Formula & Case & Method & Remark & Result \\
\hline
monoclinic gallium(III) oxide & substitutional germanium on the gallium site neighboring substitutional magnesium on the gallium site (GeGa–MgGa), q = 0, 4-fold and 6-fold coordinated Ga sites, host Ga–O bond lengths 1.84–1.87 Å and 1.94–2.07 Å, respectively & r2SCAN & such values missed their lab check, which had only other elements & initial-state Ga 2p core-level binding-energy shift relative to the perfect crystal, averaged over 2 atoms 2.7 Å from the defect center 0.01 eV; Ga 2p E$_B$(defective) − E$_B$(pristine) in the initial-state picture for an atom 4.0 Å from the defect centre -0.25 eV; Ga 2p E$_B$(defective) − E$_B$(pristine) in the initial-state picture for an atom 4.1 Å from the defect centre 0.26 eV; Ga 2p E$_B$(defective) − E$_B$(pristine) in the initial-state picture for an atom 4.5 Å from the defect centre -0.18 eV \\
α-gallium nitride & platinum interstitial (Pt$_\text{i}$), net charge +4 e & r2SCAN & such values missed their lab check, which had only other elements & Ga 2p BE(defective) − BE(pristine), initial state only, 2-atom mean for the lower-valued of 2 kinds of site at 2.4 Å from the defect centre 2.45 eV; Ga 2p BE(defective) − BE(pristine), initial state only, single atom, higher-valued of 2 kinds of site at 2.4 Å from the defect centre 2.66 eV; initial-state Ga 2p core-level binding-energy shift relative to the perfect crystal, averaged over 2 atoms 2.8 Å from the defect center 1.53 eV; Ga 2p E$_B$(defective) − E$_B$(pristine) in the initial-state picture for an atom 2.9 Å from the defect centre 1.69 eV; initial-state Ga 2p core-level binding-energy shift relative to the perfect crystal, averaged over 2 atoms 3.7 Å from the defect center 1.38 eV \\